First-principles data

Fe2Mo (Fd-3m, cubic) was studied in DFT (r2SCAN), where its imaginary part of the interband dielectric function at 0.5 eV equals 51, its imaginary part of the interband dielectric function at 0.75 eV equals 48, its imaginary part of the interband dielectric function at 1 eV equals 45, its imaginary part of the interband dielectric function at 1.25 eV equals 35, its imaginary part of the interband dielectric function at 1.5 eV equals 31 and its imaginary part of the interband dielectric function at 2 eV equals 38. Within DFT (r2SCAN), Zr4GeN2 (Cmcm, orthorhombic) is found to have an imaginary part of the interband dielectric function at 0.5 eV of 42, an imaginary part of the interband dielectric function at 0.75 eV of 47, an imaginary part of the interband dielectric function at 1 eV of 44, an imaginary part of the interband dielectric function at 1.25 eV of 33, an imaginary part of the interband dielectric function at 1.5 eV of 24 and an imaginary part of the interband dielectric function at 2 eV of 18. Within DFT (r2SCAN), AlPt7Ca2As3 (I-4m2, tetragonal) is found to have an imaginary part of the interband dielectric function at 3 eV of 11 and an imaginary part of the interband dielectric function at 5 eV of 6.9. Bi2CdU (P4/mmm, tetragonal) was studied in r²SCAN+rVV10, where its imaginary part of the interband dielectric function at 0.5 eV equals 105, its imaginary part of the interband dielectric function at 0.75 eV equals 83, its imaginary part of the interband dielectric function at 1 eV equals 57, its imaginary part of the interband dielectric function at 1.25 eV equals 30, its imaginary part of the interband dielectric function at 1.5 eV equals 20 and its imaginary part of the interband dielectric function at 2 eV equals 16. Pt4La2Ge3As (P-4m2, tetragonal) was studied in DFT (r2SCAN), where its imaginary part of the interband dielectric function at 3 eV equals 9.5 and its imaginary part of the interband dielectric function at 5 eV equals 8.7. Zn3MnHf4 (P4/mmm, tetragonal) was studied in DFT (r2SCAN), where its imaginary part of the interband dielectric function at 0.5 eV equals 41, its imaginary part of the interband dielectric function at 0.75 eV equals 25, its imaginary part of the interband dielectric function at 1 eV equals 21, its imaginary part of the interband dielectric function at 1.25 eV equals 24, its imaginary part of the interband dielectric function at 1.5 eV equals 20 and its imaginary part of the interband dielectric function at 2 eV equals 27. PdRhTa (Cmcm, orthorhombic) was studied in DFT (r2SCAN), where its imaginary part of the interband dielectric function at 3 eV equals 25 and its imaginary part of the interband dielectric function at 5 eV equals 14. Within DFT (r2SCAN), Ca2ZnGe (P21/m) is found to have an imaginary part of the interband dielectric function at 3 eV of 11 and an imaginary part of the interband dielectric function at 5 eV of 5.4. TaHfC (Pnma, orthorhombic) was studied in DFT (r2SCAN), where its imaginary part of the interband dielectric function at 3 eV equals 13 and its imaginary part of the interband dielectric function at 5 eV equals 10. Within DFT (r2SCAN), Cu9Ni2Y3 (Immm, orthorhombic) is found to have an imaginary part of the interband dielectric function at 3 eV of 11 and an imaginary part of the interband dielectric function at 5 eV of 5.4. SnBi2 (C2/m) was studied in r²SCAN+rVV10, where its imaginary part of the interband dielectric function at 3 eV equals 1.3 and its imaginary part of the interband dielectric function at 5 eV equals 0.55. Within DFT (r2SCAN), IrNiBaSi2 (I-4m2, tetragonal) is found to have an imaginary part of the interband dielectric function at 0.5 eV of 57, an imaginary part of the interband dielectric function at 0.75 eV of 31, an imaginary part of the interband dielectric function at 1 eV of 22, an imaginary part of the interband dielectric function at 1.25 eV of 20, an imaginary part of the interband dielectric function at 1.5 eV of 22 and an imaginary part of the interband dielectric function at 2 eV of 12. Within DFT (r2SCAN), SnNb2Ta (P4_2/mmc, tetragonal) is found to have an imaginary part of the interband dielectric function at 0.5 eV of 84, an imaginary part of the interband dielectric function at 0.75 eV of 50, an imaginary part of the interband dielectric function at 1 eV of 37, an imaginary part of the interband dielectric function at 1.25 eV of 32, an imaginary part of the interband dielectric function at 1.5 eV of 28 and an imaginary part of the interband dielectric function at 2 eV of 24. Within DFT (r2SCAN), InHf2Mg (P4/mmm, tetragonal) is found to have an imaginary part of the interband dielectric function at 3 eV of 11 and an imaginary part of the interband dielectric function at 5 eV of 9.1. Au4IrRh3La8 (R-3m, rhombohedral) was studied in DFT (r2SCAN), where its imaginary part of the interband dielectric function at 0.5 eV equals 51, its imaginary part of the interband dielectric function at 0.75 eV equals 19, its imaginary part of the interband dielectric function at 1 eV equals 18, its imaginary part of the interband dielectric function at 1.25 eV equals 25, its imaginary part of the interband dielectric function at 1.5 eV equals 29 and its imaginary part of the interband dielectric function at 2 eV equals 18. Within DFT (r2SCAN), IrRh4La2B4 (Fmmm, orthorhombic) is found to have an imaginary part of the interband dielectric function at 3 eV of 14 and an imaginary part of the interband dielectric function at 5 eV of 10. TaRu5 (Cmmm) was studied in DFT (r2SCAN), where its imaginary part of the interband dielectric function at 3 eV equals 30 and its imaginary part of the interband dielectric function at 5 eV equals 11. CuLa2Ca (Cmcm, orthorhombic) was studied in DFT (r2SCAN), where its imaginary part of the interband dielectric function at 0.5 eV equals 62, its imaginary part of the interband dielectric function at 0.75 eV equals 49, its imaginary part of the interband dielectric function at 1 eV equals 37, its imaginary part of the interband dielectric function at 1.25 eV equals 31, its imaginary part of the interband dielectric function at 1.5 eV equals 27 and its imaginary part of the interband dielectric function at 2 eV equals 19. Within DFT (r2SCAN), Co3CrSc2 (P6_3/mmc, hexagonal) is found to have an imaginary part of the interband dielectric function at 0.5 eV of 76, an imaginary part of the interband dielectric function at 0.75 eV of 48, an imaginary part of the interband dielectric function at 1 eV of 44, an imaginary part of the interband dielectric function at 1.25 eV of 37, an imaginary part of the interband dielectric function at 1.5 eV of 30 and an imaginary part of the interband dielectric function at 2 eV of 25. Within DFT (r2SCAN), Pt3BaGeSi (Cmcm, orthorhombic) is found to have an imaginary part of the interband dielectric function at 3 eV of 14 and an imaginary part of the interband dielectric function at 5 eV of 6.2. Ni2NbTe2Se (P2_1/m, monoclinic) was studied in r²SCAN+rVV10, where its imaginary part of the interband dielectric function at 3 eV equals 11 and its imaginary part of the interband dielectric function at 5 eV equals 8.1. BaHf4Se8 (R-3m) was studied in r²SCAN+rVV10, where its imaginary part of the interband dielectric function at 0.5 eV equals 3.1, its imaginary part of the interband dielectric function at 0.75 eV equals 0.62, its imaginary part of the interband dielectric function at 1 eV equals 0.21, its imaginary part of the interband dielectric function at 1.25 eV equals 0.06, its imaginary part of the interband dielectric function at 1.5 eV equals 0.05 and its imaginary part of the interband dielectric function at 2 eV equals 0.47. Within DFT (r2SCAN), Zn7Ag5Sr (Imm2, orthorhombic) is found to have an imaginary part of the interband dielectric function at 0.5 eV of 123, an imaginary part of the interband dielectric function at 0.75 eV of 65, an imaginary part of the interband dielectric function at 1 eV of 36, an imaginary part of the interband dielectric function at 1.25 eV of 22, an imaginary part of the interband dielectric function at 1.5 eV of 14 and an imaginary part of the interband dielectric function at 2 eV of 8.7. Within DFT (r2SCAN), AlCuPt (C2/m, monoclinic) is found to have an imaginary part of the interband dielectric function at 3 eV of 11 and an imaginary part of the interband dielectric function at 5 eV of 6.6.